Q: What does r²SCAN+rVV10 give for a near-interface Al-Sn bond in amorphous Al2O3/SnO(001) (0.7 Å into the SnO from interface 1, total charge 0, reaction: Al-Sn + NH3 → Al-NH2 + H-Sn) (remark: one path at one site in one model; may include a change elsewhere in the stack; not checked against measurements)?
A: The energy change from the isolated neutral site and gaseous NH3 to the initial state is -0.56 eV, the transition-state energy relative to the isolated neutral site and gas-phase NH3 is 2.27 eV and the final-state energy, EFS, with the bare neutral site and NH3 in the gas phase as the energy zero is 0.63 eV.

Task: estimate the r²SCAN+rVV10 result for a regular Si-O bond near the interface of amorphous La2O3 on amorphous SiO2 (2.7 Å into the amorphous SiO2 from interface 1, total charge 0, reaction: Si-O + NH3 → Si-NH2 + H-O) (remark: one path at one site in one model; not checked against measurements).
Answer: energy change from the isolated neutral site and gaseous NH3 to the initial state -0.74 eV, transition-state energy relative to the isolated neutral site and gas-phase NH3 1.93 eV and final-state energy, EFS, with the bare neutral site and NH3 in the gas phase as the energy zero -0.64 eV